BiAlMg$_2$O$_6$ in No. 146 (-0.8% equibiaxial strain in (0001)) was studied in DFT (r2SCAN), where its strain-induced change in total energy equals 1.754 meV atom⁻¹ and its half-trace of the in-plane stress tensor (compression negative) equals -3.024 GPa.